First-principles data

a single C adatom on bare NiSi(010), in the setting Pnma, whose b is the shortest axis by rev-vdW-DF2 (remark: not checked against measurements; the thin slab distorts; the surface is metastable, as it has a lower form) => E_ads (vs. isolated atom, negative = bound) -6.932 eV
amorphous In-Zn oxide (In:Zn = 2:1), O atom (bonded to 3 In and 1 Zn; 3.56 Å from the defect) at an O vacancy (charge +2; the missing O was bonded to 1 In and 3 Zn; nearest metals Zn at 1.9 Å, Zn at 2.3 Å, Zn at 2.4 Å, In at 2.5 Å and In at 3.3 Å) by HSE06 on r2SCAN geometries (remark: such values missed their lab check; a learned potential made the glass) => C_Q(¹⁷O) -1.65 MHz